Simulation summary

DFT (r2SCAN) gives eta-Hf3N2 [R-3m] a plasma energy in r2SCAN of 3.61 eV, a resistivity at 300 K of a square wire 8 nm wide in r2SCAN of 37.6 μΩ cm, a phonon-limited resistivity at 77 K by Ziman's formula in r2SCAN of 3.71 μΩ cm, a Drude lifetime of the electrons at 300 K in r2SCAN of 12.8 fs, a rise of the phonon-limited resistivity with temperature at 300 K in r2SCAN of 0.410 % per K and a ratio of the highest to the lowest resistivity by direction in r2SCAN of 1.82.
the bands' velocities (r2SCAN, with PBEsol's spin-orbit correction) gives NbW$_2$B$_4$ [Immm] a plasma energy in r2SCAN of 6.04 eV.
the bands' velocities (r2SCAN, with PBEsol's spin-orbit correction) predicts that Ta3Al2C [P4132] has a plasma energy in r2SCAN of 1.94 eV.
DFT (r2SCAN) predicts that Hf2Ge [I4/mcm] has a plasma energy in r2SCAN of 3.82 eV, a resistivity at 300 K of a square wire 8 nm wide in r2SCAN of 20.2 μΩ cm, a phonon-limited resistivity at 77 K by Ziman's formula in r2SCAN of 3.94 μΩ cm, a Drude lifetime of the electrons at 300 K in r2SCAN of 14.6 fs, a rise of the phonon-limited resistivity with temperature at 300 K in r2SCAN of 0.355 % per K and a ratio of the highest to the lowest resistivity by direction in r2SCAN of 2.61.
DFT (r2SCAN) predicts that LaPt$_5$ [P6/mmm] has a plasma energy in r2SCAN of 4.99 eV, a resistivity at 300 K of a square wire 8 nm wide in r2SCAN of 19.0 μΩ cm, a phonon-limited resistivity at 77 K by Ziman's formula in r2SCAN of 4.61 μΩ cm, a Drude lifetime of the electrons at 300 K in r2SCAN of 8.9 fs, a rise of the phonon-limited resistivity with temperature at 300 K in r2SCAN of 0.344 % per K and a ratio of the highest to the lowest resistivity by direction of 2.20.
DFT (r2SCAN) predicts that K3In4Bi4 [Immm] has a plasma energy in r2SCAN of 3.21 eV, a resistivity at 300 K of a square wire 8 nm wide in r2SCAN of 96.9 μΩ cm, a phonon-limited resistivity at 77 K by Ziman's formula in r2SCAN of 20.86 μΩ cm, a Drude lifetime of the electrons at 300 K of 5.51 fs, a rise of the phonon-limited resistivity with temperature at 300 K in r2SCAN of 0.336 % per K and a ratio of the highest to the lowest resistivity by direction in r2SCAN of 1.73.
DFT (r2SCAN) predicts that LaMg$_3$Ga$_2$ [C2/m] has a plasma energy in r2SCAN of 3.20 eV, a resistivity at 300 K of a square wire 8 nm wide in r2SCAN of 60.9 μΩ cm, a phonon-limited resistivity at 77 K by Ziman's formula in r2SCAN of 6.72 μΩ cm, a Drude lifetime of the electrons at 300 K in r2SCAN of 12.9 fs, a rise of the phonon-limited resistivity with temperature at 300 K of 0.355 % per K and a ratio of the highest to the lowest resistivity by direction in r2SCAN of 1.21.
DFT (r2SCAN) gives Nb$_6$AlC$_4$ [Cmcm] a plasma energy in r2SCAN of 3.00 eV, a resistivity at 300 K of a square wire 8 nm wide in r2SCAN of 63.1 μΩ cm, a phonon-limited resistivity at 77 K by Ziman's formula in r2SCAN of 5.98 μΩ cm, a Drude lifetime of the electrons at 300 K in r2SCAN of 9.7 fs, a rise of the phonon-limited resistivity with temperature at 300 K of 0.421 % per K and a ratio of the highest to the lowest resistivity by direction in r2SCAN of 1.47.
DFT (r2SCAN) predicts that YMg9Ag3 [C2/m] has a plasma energy in r2SCAN of 4.84 eV, a resistivity at 300 K of a square wire 8 nm wide in r2SCAN of 25.4 μΩ cm, a phonon-limited resistivity at 77 K by Ziman's formula in r2SCAN of 2.79 μΩ cm, a Drude lifetime of the electrons at 300 K in r2SCAN of 12.7 fs, a rise of the phonon-limited resistivity with temperature at 300 K in r2SCAN of 0.360 % per K and a ratio of the highest to the lowest resistivity by direction in r2SCAN of 1.19.
DFT (r2SCAN) predicts that Zr$_6$N [P$\bar{3}$1m] has a plasma energy in r2SCAN of 2.47 eV, a resistivity at 300 K of a square wire 8 nm wide in r2SCAN of 100.4 μΩ cm, a phonon-limited resistivity at 77 K by Ziman's formula in r2SCAN of 13.98 μΩ cm, a Drude lifetime of the electrons at 300 K of 8.91 fs, a rise of the phonon-limited resistivity with temperature at 300 K in r2SCAN of 0.364 % per K and a ratio of the highest to the lowest resistivity by direction in r2SCAN of 1.24.
DFT (r2SCAN) predicts that Zr$_6$CN$_5$ [C2/m] has a plasma energy in r2SCAN of 6.28 eV, a resistivity at 300 K of a square wire 8 nm wide in r2SCAN of 30.6 μΩ cm, a phonon-limited resistivity at 77 K by Ziman's formula in r2SCAN of 1.34 μΩ cm, a Drude lifetime of the electrons at 300 K in r2SCAN of 7.3 fs, a rise of the phonon-limited resistivity with temperature at 300 K in r2SCAN of 0.446 % per K and a ratio of the highest to the lowest resistivity by direction in r2SCAN of 1.26.
DFT (r2SCAN) gives Dy4Bi3Te [I4/mmm] a plasma energy in r2SCAN of 3.40 eV, a resistivity at 300 K of a square wire 8 nm wide in r2SCAN of 45.0 μΩ cm, a phonon-limited resistivity at 77 K by Ziman's formula in r2SCAN of 5.13 μΩ cm, a Drude lifetime of the electrons at 300 K in r2SCAN of 16.8 fs, a rise of the phonon-limited resistivity with temperature at 300 K in r2SCAN of 0.345 % per K and a ratio of the highest to the lowest resistivity by direction in r2SCAN of 1.01.
DFT (r2SCAN) gives Ti6C5 [C2/m] a plasma energy in r2SCAN of 3.46 eV, a resistivity at 300 K of a square wire 8 nm wide in r2SCAN of 28.6 μΩ cm, a phonon-limited resistivity at 77 K by Ziman's formula in r2SCAN of 0.55 μΩ cm, a Drude lifetime of the electrons at 300 K in r2SCAN of 25.2 fs, a rise of the phonon-limited resistivity with temperature at 300 K in r2SCAN of 0.543 % per K and a ratio of the highest to the lowest resistivity by direction in r2SCAN of 1.35.
DFT (r2SCAN) gives BaCu$_3$As$_2$ [C2/m] a plasma energy in r2SCAN of 3.02 eV, a resistivity at 300 K of a square wire 8 nm wide in r2SCAN of 34.4 μΩ cm, a phonon-limited resistivity at 77 K by Ziman's formula in r2SCAN of 9.64 μΩ cm, a Drude lifetime of the electrons at 300 K in r2SCAN of 11.2 fs, a rise of the phonon-limited resistivity with temperature at 300 K of 0.348 % per K and a ratio of the highest to the lowest resistivity by direction in r2SCAN of 4.68.
DFT (r2SCAN) gives Ca$_2$Pt$_3$Al$_9$ [Cmcm] a plasma energy in r2SCAN of 3.13 eV, a resistivity at 300 K of a square wire 8 nm wide in r2SCAN of 43.0 μΩ cm, a phonon-limited resistivity at 77 K by Ziman's formula of 2.24 μΩ cm, a Drude lifetime of the electrons at 300 K in r2SCAN of 25.4 fs, a rise of the phonon-limited resistivity with temperature at 300 K in r2SCAN of 0.395 % per K and a ratio of the highest to the lowest resistivity by direction in r2SCAN of 3.25.
DFT (r2SCAN) gives Ti$_4$SiN$_3$ [P6$_3$/mmc] a plasma energy in r2SCAN of 4.33 eV, a resistivity at 300 K of a square wire 8 nm wide in r2SCAN of 47.8 μΩ cm, a phonon-limited resistivity at 77 K by Ziman's formula of 2.96 μΩ cm, a Drude lifetime of the electrons at 300 K in r2SCAN of 7.1 fs, a rise of the phonon-limited resistivity with temperature at 300 K in r2SCAN of 0.439 % per K and a ratio of the highest to the lowest resistivity by direction in r2SCAN of 1.10.